First-principles data

According to DFT-PBEsol, Hf2Ti2AlN3 (P-3m1) (+1.5% biaxial strain in the (0001) plane) has an electronic DOS in a window of about ±0.4 eV centered on the Fermi energy of 0.306 states/eV per atom, a strain energy of 7.122 meV/atom and an average in-plane stress (σxx + σyy)/2 (tensile > 0) of 6.201 GPa.

At the PBE+U+D3 level, CuAsO (Pnma) shows an electronic DOS in a window of about ±0.4 eV centered on the Fermi energy of 0.066 states/eV per atom.

According to DFT-PBEsol, Ni₇PtGe₇Si (Cm) has an electronic DOS in a window of about ±0.4 eV centered on the Fermi energy of 0.304 states/eV per atom.

At the r2SCAN+rVV10 level, ThB₁₂ (Fm3̄m) (pressure: 5 GPa) shows an electronic DOS in a window of about ±0.4 eV centered on the Fermi energy of 0.120 states/eV per atom.

According to DFT-PBEsol, TaNb7N8 (Pmm2) (+4.5% uniaxial strain along [010]) has an electronic DOS in a window of about ±0.4 eV centered on the Fermi energy of 0.187 states/eV per atom, a strain energy of 35.67 meV/atom and a σ_uniaxial (tensile > 0) of 24.62 GPa.

According to PW91, Hf₂GeNbO₈ (Amm2) has an electronic DOS in a window of about ±0.4 eV centered on the Fermi energy of 0.113 states/eV per atom.

According to DFT (LDA), MoReS2Te2 (Imm2) (+2.4% biaxial strain in the (001) plane) (remark: doubtful: the average over energy may be far from the value at the Fermi level itself, and can even change the other way) has an electronic DOS in a window of about ±0.4 eV centered on the Fermi energy of 0.440 states/eV per atom.

According to DFT-PBEsol, HFeSe2 (P-1) (at 6 GPa) has an electronic DOS in a window of about ±0.4 eV centered on the Fermi energy of 0.460 states/eV per atom.